Computed values

Compound & Space group & System & Method & Result \\
\hline
LaFe2Si2 & I4/mmm & no spin & r²SCAN & average volume per atom 16.3 Å³ per atom \\
CrAl$_2$O$_4$ & I4$_1$/amd & - & r2SCAN+U & crystal density 4.14 g/cc; energy relative to the most stable decomposition products 155 meV/atom \\